Computed values

optB88-vdW//rev-vdW-DF2 predicts that the conversion of adsorbed CHC and adsorbed oxygen into adsorbed C2 and adsorbed OH on Ru(10-11) (remark: not checked against measurements) has a reaction energy with each species adsorbed separately of 1.02 eV.
HSE06 on r2SCAN geometries gives a Zn atom (bonded to 4 O; 3.65 Å from the defect) at an O vacancy (charge +2; the missing O was bonded to 1 In, 1 Ga and 1 Zn; nearest metals Zn at 2.3 Å, In at 2.6 Å, Ga at 2.7 Å, Zn at 3.2 Å and In at 3.4 Å) in amorphous InGaZnO4 (remark: such values missed their lab check; a learned potential made the glass) a nuclear quadrupole coupling constant C_Q of ⁶⁷Zn of 16.5 MHz.
optB88-vdW//r2SCAN+rVV10 predicts that the reaction O-[C3H9Si]* + RuCpEt(CO)2 → O-Ru(C5H5)(CO)2* + [C3H9Si]Et (RuCpEt(CO)2 = dicarbonyl(cyclopentadienyl)(ethyl)ruthenium) at a full inhibitor layer of (dimethylamino)trimethylsilane (bound by SiMe3(NMe2) + H* → SiC3H9* + C2H7N; 0.7 per nm²) on model SiOCH: methylated a-SiO2, 2.8 Si-CH3 nm⁻², 1.4 OH nm⁻² (simulation cell cross-section 1.45 nm²) (remark: not checked against measurements; a higher saddle may lie on the way; a spectator ligand has slipped on or left its metal; one patch of a glass that a learned potential made; the slab may have a lower form) has an apparent activation energy relative to the separated reactants of 2.80 eV and an activation barrier relative to the adsorbed state of 3.64 eV.
HISS predicts that a N vacancy (V(N)) in β-Si3N4 [P6_3/m] (nitrogen site having 3 silicon neighbours, mean distance 1.73 Å, excess of spin-up over spin-down worth 0 μB at charge +3 and 1 μB at charge +2) (remark: one charge is never the lowest (negative U); such values missed their lab check) has a Franck–Condon relaxation energy in charge state +3 after a vertical transition from charge state +2 of 1.90 eV, a Huang–Rhys factor on the q = +3 potential energy surface, starting from the q = +2 structure of 57, an effective phonon energy ħΩ in charge state +3, along the +3/+2 configuration coordinate of 31 meV, a Franck–Condon relaxation energy in charge state +2 after a vertical transition from charge state +3 of 2.01 eV, a Huang–Rhys factor on the q = +2 potential energy surface, starting from the q = +3 structure of 49 and an effective phonon energy ħΩ in charge state +2, along the +3/+2 configuration coordinate of 38 meV.
RPBE//rev-vdW-DF2 predicts that the reaction 3/2 [RhCl(CO)2]2(g) + 11/6 Si3H8(g) → Rh3Si4(s) + 3/2 SiCl2(g) + 6 CO(g) + 22/3 H2(g) (remark: this method missed its lab check, putting depositions too far uphill) has a reaction energy without zero-point or thermal corrections of -0.32 eV, a reaction free energy at 200 °C with each gas at 1 bar of -7.59 eV, a reaction free energy at 300 °C with each gas at 1 bar of -8.95 eV and a reaction free energy at 400 °C with each gas at 1 bar of -10.31 eV.
rev-vdW-DF2//r2SCAN+rVV10 gives the reaction F* + H* → HF(g) (recombinative desorption) at two bonded surface atoms (Si-F and Si-H) on otherwise hydrogen-covered silicon (110) surface (periodic surface cell, 1.25 nm²) (remark: not checked against measurements) an E_rxn to fully separated products of 3.01 eV, a surface reaction energy excluding product desorption of 2.78 eV and a desorption energy of the gaseous product of 0.23 eV.
r2SCAN+rVV10 gives the reaction O-H* + Hf(NEt2)4 → O-Hf(NEt2)3* + HNEt2 (first ligand exchange) on m-HfO2(-111) surface with mixed hydroxylation, 2.3 bridging and 2.3 terminal OH per nm² (periodic surface cell, 1.31 nm²) a zero-point energy correction to the adsorption energy before reaction of -0.01 eV and a change in zero-point energy from the separated reactants to the separated products of 0.04 eV.
r2SCAN+rVV10//rev-vdW-DF2 gives an adlayer of Al(CH3) on Mo(111) (1.2 nm² cell) (remark: not checked against measurements; at best metastable in rev-vdW-DF2) a ΔE_f per adsorbate at 11.6 nm^-2 vs. Al(s), CH4(g), H2(g), mean of -0.52 eV and a ΔE_f per adsorbate at 12.5 nm^-2 vs. Al(s), CH4(g), H2(g), mean of -0.41 eV.
harmonic transition-state theory on optB88-vdW//rev-vdW-DF2 predicts that CH3OH* → CH2OH* + H* on Ir(211) (remark: the same calculation in rev-vdW-DF2 missed its lab check on barriers) has a lg(k_fwd/s⁻¹) at 200 °C of 7.7, a lg(k_fwd/s⁻¹) at 300 °C of 8.5, a lg(k_fwd/s⁻¹) at 400 °C of 9.1, a log10(k_rev/s⁻¹) at 300 °C, per site at unit coverages of 2.3 and a log10 of the reaction probability per incident gas molecule at 300 °C of -0.3.
rev-vdW-DF2 predicts that Rh(CH2CHCH2)3* → Rh(CH2CHCH2)2(CH2CHCH)* + H* on Rh(211) (remark: it probably has a faster way to split) has a transition-state C–H bond length for the bond being broken of 1.65 Å, a transition-state imaginary-mode wavenumber with immobile slab atoms, sign dropped of 794 cm⁻¹, a Bader charge on the adsorbate in the transition state (net) of -0.34 e and a zero-point vibrational energy correction to the forward reaction barrier of -0.13 eV.